Simulation summary

A surface Ru atom (bonded to 9 Ru, and to Br of the adsorbate; 1.2 Å below the adsorbate-free surface's top heavy atom) beside reacted Br2 (split into 2 × Br (on Ru)) on Ru(0001), with a quarter layer of O in hcp hollows (2×2) (coverage 0.99 per nm²) was studied in r2SCAN ΔSCF on r2SCAN+rVV10 geometries (remark: other products may be lower), where its Ru 3d5/2 core-electron binding energy (CEBE) from E<sub>F</sub> on a scale anchored to one measured line equals 279.53 eV, its Ru 3d5/2 CLS relative to the substrate component equals -0.46 eV, its initial-state component of the Ru 3d5/2 binding energy shift with respect to the substrate line equals -0.39 eV and its final-state component of the Ru 3d5/2 CLS (referenced to the substrate line) equals -0.07 eV.